formula & space group & method & remark & magnetization M [μ_B/atom] \\
\hline
Pd$_3$Au$_2$ & #12 & r²SCAN+rVV10 & the magnetic order is undecided & 0.1 \\